Calculated properties

When Hf2N2Se (space group P-3m1) (in the unit cell of Hf2N2S) is calculated with HSE06, the calculated smallest direct gap is 2.753 eV.